Formula & Space group & Functional & Remark & Result & measured \\
\hline
BiTi5Sb4 & P-3m1 & DFT-r2SCAN & - & site magnetic moment (max.) 0.46 Bohr magnetons; saturation magnetisation μ_0M_s 0.00 T; absolute value of the spin polarization at EF 0.0 %; energy of the lowest non-ferromagnetic order relative to the ferromagnetic state -3 meV per magnetic atom & - \\
CoCuLa2O6 & R-3 & DFT-r2SCAN & - & site magnetic moment (max.) 0.82 Bohr magnetons; saturation magnetisation μ_0M_s 0.20 T; energy of the lowest non-ferromagnetic order relative to the ferromagnetic state 49 meV per magnetic atom & - \\
Fe3CuS5 & Cc & DFT-r2SCAN & - & site magnetic moment (max.) 3.38 Bohr magnetons; saturation magnetisation μ_0M_s 0.00 T & - \\
Ga6MnSc2 & Fm-3m & DFT-r2SCAN & - & site magnetic moment (max.) 2.69 Bohr magnetons; saturation magnetisation μ_0M_s 0.18 T; absolute value of the spin polarization at EF 3 %; energy of the lowest non-ferromagnetic order relative to the ferromagnetic state 95 meV per magnetic atom & - \\
MnCoAs & Pnma & DFT-r2SCAN & - & site magnetic moment (max.) 3.75 Bohr magnetons; saturation magnetisation μ_0M_s 0.00 T; absolute value of the spin polarization at EF 0.0 %; energy of the lowest non-ferromagnetic order relative to the ferromagnetic state -11 meV per magnetic atom & - \\
CsUTeSe & R-3m & DFT-PBE & - & site magnetic moment (max.) 2.59 Bohr magnetons; saturation magnetisation μ_0M_s 0.24 T; absolute value of the spin polarization at EF 100 %; energy of the lowest non-ferromagnetic order relative to the ferromagnetic state 0.0 meV per magnetic atom & - \\
cubic copper ferrite & Fd-3m & DFT-r2SCAN & the magnetic order is undecided & site magnetic moment (max.) 3.83 Bohr magnetons; saturation magnetisation μ_0M_s 0.16 T; absolute value of the spin polarization at EF 86 % & saturation magnetisation 0.17 T (spinel, 293 K) \\
CrO (chromium(II) oxide) & I4/mmm & DFT-r2SCAN & - & site magnetic moment (max.) 3.14 Bohr magnetons; saturation magnetisation μ_0M_s 0.00 T; absolute value of the spin polarization at EF 0.0 %; energy of the lowest non-ferromagnetic order relative to the ferromagnetic state -210 meV per magnetic atom & - \\
CuY2O4 & Cmce & r²SCAN+rVV10 & - & site magnetic moment (max.) 0.50 Bohr magnetons; saturation magnetisation μ_0M_s 0.00 T; energy of the lowest non-ferromagnetic order relative to the ferromagnetic state -83 meV per magnetic atom & - \\
Eu7O9H4 & R-3m & DFT-PBE & - & site magnetic moment (max.) 6.65 Bohr magnetons; saturation magnetisation μ_0M_s 1.98 T; absolute value of the spin polarization at EF 92 %; energy of the lowest non-ferromagnetic order relative to the ferromagnetic state 0.0 meV per magnetic atom & - \\
Zn2MnAs2 & Pmm2 & r²SCAN+rVV10 & - & site magnetic moment (max.) 4.09 Bohr magnetons; saturation magnetisation μ_0M_s 0.00 T; energy of the lowest non-ferromagnetic order relative to the ferromagnetic state -214.4 meV per magnetic atom & - \\
LiMnF3 & Pna21 & DFT-PBE & - & site magnetic moment (max.) 4.11 Bohr magnetons; saturation magnetisation μ_0M_s 0.00 T; energy of the lowest non-ferromagnetic order relative to the ferromagnetic state -24 meV per magnetic atom & - \\